Simulation summary

Crystal & Symmetry & Case & Theory & Remark & Result & experimental value \\
\hline
Ti6RhSb & Pm-3 & - & GGA-PBE & - & density 6.34 g/cm³; energy above competing phases 27 meV/atom; cohesive energy 5.41 eV/atom; states at Fermi level 1.26 per eV per atom & - \\
Li2CrF6 & P42/mnm & - & r²SCAN & - & largest atomic moment 1.62 μB; magnetisation 0.25 T; lead of parallel spins over the best other order 1 meV per magnetic atom & - \\
rubidium lead trichloride & Pnma & - & r2SCAN+rVV10 & - & theoretical band gap 3.57 eV & - \\
CaLa4MgAg4 & P4/m & - & r²SCAN & - & formation energy -0.26 eV/atom & - \\
KMo3Se3 & P63/m & - & HSE & - & formation energy -0.83 eV/atom & - \\
KRuO3 & R-3 & - & HSE & - & theoretical least direct gap 2.20 eV; density 4.30 g/cm³ & - \\
Ce3Au3Bi4 & I-43d & - & r2SCAN+rVV10 & the magnetic order is undecided & magnetic moment 0.30 μB/atom & - \\
TiBe2Si2 & I4/mmm & - & GGA-PBE & - & magnetic moment 0.00 μB/atom & - \\
magnesium orthosilicate & Fddd & - & DD-r2SCANH & - & excess of the least direct gap over the band gap by DD-r2SCANH 0.19 eV & - \\
Ba3Fe3Sc2O12 & R3 & - & a learned potential, on a structure that the potential relaxed and DFT didn't & - & volume by a learned potential, on a structure that it relaxed and DFT didn't 12.76 Å³ per atom; formation energy by a learned potential, on a structure that it relaxed and DFT didn't -2.607 eV per atom; energy above rivals by a learned potential, on a structure that it relaxed and DFT didn't 87 meV per atom & - \\
BeFe2SCl4 & I41/amd & - & r2SCAN+U & - & magnetic moment 0.00 μB/atom & - \\
CeNi3Te6 & R-3 & - & r²SCAN & - & volume 27.6 Å³/atom & - \\
K2ZrSe3 & Cmc21 & - & GGA-PBE & - & density 3.34 g/cm³; cohesive energy 4.00 eV/atom & - \\
Ba8Ni2Cd7 & I4/mmm & - & r²SCAN & - & magnetic moment 0.00 μB/atom & - \\
MnV2O6 & C222 & - & r²SCAN & - & density 2.41 g/cm³; energy above competing phases 57 meV/atom; cohesive energy 5.70 eV/atom & - \\
chalcopyrite BeSnAs2 & - & - & r²SCAN & - & density 5.18 g/cm³; energy above competing phases -88 meV/atom & - \\
MgMn2Ni3Si3 & Pnma & double counting: fixed, kelvin: 600 & PBEsol+DMFT at 600 K with a fixed double counting & - & magnetic ions' share of the states at the poorer edge of the gap by DMFT, taken as 0 if there is no gap or a wide band sets it 0.0 % & - \\
mercury gallium telluride & C2/m & - & HSE & - & theoretical band gap 0.92 eV & - \\
Mn2F5 & Cmcm & - & r2SCAN+U & - & density 3.29 g/cm³; energy above competing phases 9 meV/atom & Mn2F5 (phase not stated): density 3.93 g/cm³ (powder, X-ray density from the cell, X-ray diffraction) \\
monoclinic Cu2GeS3 & Cc & - & HSEsol & - & formation energy -0.46 eV/atom & formation enthalpy -213.7 kJ/mol (298 K, EMF) \\
BaAg2SnS4 & I222 & - & r2SCAN+rVV10 & - & density 5.04 g/cm³; energy above competing phases -30 meV/atom; cohesive energy 3.97 eV/atom & density 5.022 g/cm³ (orthorhombic, X-ray density) \\
Cs4AgH3 & Pm-3m & - & r²SCAN & - & density 3.32 g/cm³; energy above competing phases 113 meV/atom; cohesive energy 1.66 eV/atom & - \\
LiScS2 & R-3m & - & GGA-PBE & - & formation energy -1.79 eV/atom & - \\
Na2ZrBr6 & P21/c & - & HSE & - & theoretical least direct gap 3.91 eV & - \\
Mg3ZnS3Br2 & P3m1 & treated as non-magnetic & r2SCAN+rVV10 & - & theoretical band gap 1.83 eV & - \\
Cs2AgIrCl6 & Fm-3m & - & r2SCAN+rVV10 & - & density 4.99 g/cm³; energy above competing phases -16 meV/atom; cohesive energy 3.46 eV/atom & - \\
nickel trichloride & R-3 & - & r2SCAN+rVV10 & - & volume 18.9 Å³/atom & - \\
LaPtAl3 & I4mm & - & r²SCAN & - & volume 20.4 Å³/atom & - \\
Rh3Te4 & R-3m & - & r2SCAN+rVV10 & - & volume 22.6 Å³/atom & - \\
RbLuMg3Se5 & P3m1 & - & r2SCAN+rVV10 & - & formation energy -1.64 eV/atom & - \\
alpha-Al2O3 & R-3c & - & r2SCAN0 & - & formation energy -3.39 eV/atom & formation enthalpy -1675.7 kJ/mol, or -3.4735 eV/atom (α) \\
antifluorite beryllium carbide & - & - & HSE & - & theoretical band gap 1.91 eV & - \\